Calculated properties

formula; system; method; remark; Hf-N bond length (min) [Å]; max. Hf-N bond distance [Å]; adsorbate–surface Hf–O bond length [Å]; vertical position with respect to the top non-H surface atom prior to adsorption [Å]
hydroxyl-terminated monoclinic HfO2 (-111) (terminal OH: 2.3 nm⁻², bridging OH: 2.3 nm⁻², H2O: 2.3 nm⁻²); Hf atom (bonded to 4 N, and to O of the surface) of intact adsorbed Hf(NEtMe)4, surface coverage 0.76 nm⁻²; r2SCAN+rVV10; "at best metastable, as a reacted form is lower; a bond of the surface opens"; 2.04; 2.27; 2.37; 1.6